First-principles data

According to DFT-PBEsol, a (001)-oriented surface of CoVAs (space group Pnma, orthorhombic) (13.7 Å thick) (remark: doubtful) has a net magnetization of 0.12 μB per atom.
At the DFT-PBEsol level, VSc3O6 (space group R3, rhombohedral) shows a net magnetization of 0.20 μB per atom.
At the DFT (LDA) level, a sheet of VSb3Se8 (space group R-3m) (1 layer) shows a net magnetization of 0.08 μB per atom.
According to DFT-PBEsol, a (100)-oriented slab of Cu4Mg2Ca (thickness t ≈ 13 Å (ordered-cell indices), Co substitution at the outermost Cu sites) has a net magnetization of 0.22 μB per atom.
At the DFT-PBEsol level, Ni2PtCo3FeMn (space group P2/m, monoclinic) (remark: doubtful: it relaxed to a cell whose proportions differ from the given one's by over 8%) shows a net magnetization of 1.47 μB per atom.
At the DFT-r2SCAN level, CrTi2ZrN4 (space group R3m) shows a net magnetization of 0.28 μB per atom.
At the DFT-HSE06 level, the (001) surface of EuPtGe (space group P213) (12.9 Å film) shows a net magnetization of 2.36 μB per atom.
At the r²SCAN-L level, FeZnYO6 (space group P312, trigonal) (remark: doubtful) shows a net magnetization of 0.28 μB per atom.
At the DFT-r2SCAN level, a (010)-oriented surface of M-type gadolinium tantalate (space group C2/c, monoclinic) (5.5 Å thick) shows a net magnetization of 1.17 μB per atom.
According to optB86b-vdW, a (0001)-oriented slab of Co9Nb2Ta (~12 Å thick, indexed on the ordered crystal's axes) has a net magnetization of 0.45 μB per atom.
At the DFT (LDA) level, Na2MnBr2Cl2 (space group Pmm2) shows a net magnetization of 0.71 μB per atom.
At the DFT-r2SCAN level, ZnCo4Hf5 (space group P4/mmm, tetragonal) shows a net magnetization of 0.39 μB per atom.
According to DFT-PBEsol, a (100)-oriented surface of NdSF (space group P4/nmm, tetragonal) (3.9 Å thick) has a net magnetization of 1.00 μB per atom.
According to DFT-r2SCAN, the (010) surface of PtNi2 (space group C2/m) (5.5 Å film) has a net magnetization of 0.72 μB per atom.
At the GAM level, a (110)-oriented surface of Co7Rh3 (space group Amm2, orthorhombic) (7.8 Å thick) shows a net magnetization of 1.59 μB per atom.
At the DFT-HSE06 level, a (11-20)-oriented surface of RhLiKF6 (space group P312, trigonal) (7.8 Å thick) shows a net magnetization of 0.11 μB per atom.
According to DFT-HSE06, a (010) film of Mn2Rh3Ge (about 13 Å thick (on the ordered crystal's own axes)) has a net magnetization of 1.61 μB per atom.
At the DFT-HSE06 level, the (100) surface of NpOs2Si2 (space group I4/mmm) (6.2 Å film) shows a net magnetization of 0.81 μB per atom.
At the DFT-r2SCAN level, MnRhCl6 (space group C2) shows a net magnetization of 0.50 μB per atom.
At the DFT-r2SCAN level, a (10-11)-oriented surface of Fe6ScGe6 (space group P6/mmm, hexagonal) (11.3 Å thick) (remark: not the ground state) shows a net magnetization of 1.14 μB per atom.
According to DFT-r2SCAN, the (100) surface of SrFeB (space group P4/nmm) (3.7 Å film) (remark: doubtful) has a net magnetization of 0.55 μB per atom.
According to DFT-PBEsol, a (001)-oriented surface of scheelite gadolinium vanadate (5.6 Å thick) has a net magnetization of 1.17 μB per atom.
At the LDA+U level, a (110)-oriented surface of V3CaO8 (space group C2/m, monoclinic) (4.7 Å thick) shows a net magnetization of 0.08 μB per atom.
According to DFT-r2SCAN, a (110)-oriented surface of Al3Co4Fe (space group P4/mmm, tetragonal) (6.0 Å thick) has a net magnetization of 0.88 μB per atom.
At the DFT-PBEsol level, the (100) surface of orthorhombic LuFeO3 (space group Pnma) (11.0 Å film) (remark: doubtful: the cells may be in different spin or electronic states, so their differences needn't come from the stated change) shows a net magnetization of 0.49 μB per atom.
According to DFT-r2SCAN, a (10-10)-oriented surface of Co3VZr2 (space group P63/mmc, hexagonal) (4.3 Å thick) (remark: doubtful) has a net magnetization of 0.30 μB per atom.
At the DFT-r2SCAN level, a (010)-oriented surface of Co5FeZr6 (space group Cmmm, orthorhombic) (20.0 Å thick) shows a net magnetization of 0.35 μB per atom.
According to TM, Fe2Ru4InGa (space group P4/mmm) has a net magnetization of 0.80 μB per atom.
At the DFT-r2SCAN level, a (100)-oriented surface of Rh4Cr3Mo (space group I4/mmm, tetragonal) (9.3 Å thick) (remark: not the ground state; doubtful) shows a net magnetization of 1.05 μB per atom.
According to DFT-r2SCAN, a (11-20)-oriented surface of vanadium monosulfide (space group P-6m2, hexagonal) (6.2 Å thick) (remark: doubtful) has a net magnetization of 0.43 μB per atom.
According to BEEF-vdW, FeSb2F8 (space group C2/m, monoclinic) has a net magnetization of 0.36 μB per atom.
According to SCAN+rVV10, Co5Cr3 (space group Cmmm, orthorhombic) (remark: doubtful) has a net magnetization of 1.38 μB per atom.